Simulation summary

## (bis(trimethylsilyl)amido)diethylindium adsorbed on α-cristobalite SiO2(101) with 4.9 single silanols per nm², coverage 0.61 per nm², intact
rev-vdW-DF2//r2SCAN+rVV10 results
remark: the same calculation in r2SCAN+rVV10 missed its lab check
adsorption energy (negative if bound): -1.04 eV

## SiH2I2 adsorbed on hydroxylated α-Al2O3(0001), with 15.3 bridging OH per nm², coverage 0.73 per nm², intact
rev-vdW-DF2//r2SCAN+rVV10 results
remark: not checked against measurements
adsorption energy (negative if bound): -0.65 eV

## BuSH adsorbed on bare Si(100), with buckled dimers (p(2×2)), coverage 0.85 per nm², intact
r2SCAN+rVV10 results
remark: this method missed its lab check
adsorption energy (negative if bound): -1.54 eV